At the transition-state theory on HSE06-D3(BJ)//r²SCAN+rVV10 level, the reaction O-H* + Cu(dmap)2 → O-Cu(dmap)* + Hdmap (Cu(dmap)2 = bis(1-dimethylamino-2-propoxo)copper) on methylated amorphous SiO2 (a model of SiOCH), with 2.8 Si-CH3 and 1.4 OH per nm² (1.45 nm² cell, gas at 10 Pa) (remark: not checked against measurements; one patch of a glass that a learned potential made; the slab may have a lower form) shows an Arrhenius activation energy for desorption of the gaseous product at 250 °C of 0.92 eV and a lg(k_des/s⁻¹) for gaseous product desorption, T = 250 °C of 10.4.